First-principles data

nitrogen at a Σ7 (321)[1̄11] symmetrical tilt grain boundary in face-centered cubic rhodium, interstitial site, solute coverage 1.23 atoms/nm²
functional: r2SCAN
shortest N-Rh distance: 1.93 Å
Bader charge of the N solute: -0.85 e
expansion normal to the boundary, relative to the clean one: 0.09 Å